First-principles data

monoclinic hafnium oxide, Sc_Hf–F_O, charge -1, spin 1/2, on the O site with 3 Hf at a mean 2.08 Å, about C1 symmetry, nucleus: Sc with 6 O at 2.05 to 2.31 Å and 1 F at 2.19 Å, part of the defect, 4.21 Å from the atom with the most spin / HSE06 (remark: not checked against measurements) / quadrupole coupling eQVzz/h of ⁴⁵Sc: -19.0 MHz / field-gradient asymmetry η: 0.11
gallium nitride, Nᵢ–Sc_Ga, charge 0, spin 1/2, about C1 symmetry, nucleus: Sc with 5 N at 2.01 to 2.16 Å, part of the defect, 2.01 Å from the atom with the most spin / DD-PBE0 on HSE06 geometries (remark: not checked against measurements) / quadrupole coupling eQVzz/h of ⁴⁵Sc: 23.1 MHz
HfZrO4 [Pc], Sc on Hf's site next to W on Hf's site, polar orthorhombic phase, Hf and Zr in alternate (001) planes, charge 0, spin 1/2, about C1 symmetry, nucleus: Sc with 7 O at 2.06 to 2.49 Å, part of the defect, 3.57 Å from the atom with the most spin / PBEsol on HSE06 geometries (remark: not checked against measurements) / quadrupole coupling eQVzz/h of ⁴⁵Sc: -15.3 MHz